Computed values

Task: estimate the r²SCAN+SOC result for a (0001)-oriented surface of trigonal Ga₂Mn₂Si (space group P3̄m1) (10.0 Å thick).
Answer: work function Φ 4.35 eV

Q: What does DFT (LDA) give for a (112̄0)-oriented surface of trigonal Zn₂HgS₃ (space group P3m1) (3.9 Å thick)?
A: The ionization energy is 5.99 eV.